Simulation summary

When GaNZr2 [P63/mmc] is calculated with DFT (r2SCAN), the density of states within about 0.4 eV of the Fermi energy is 0.346 states/eV per atom.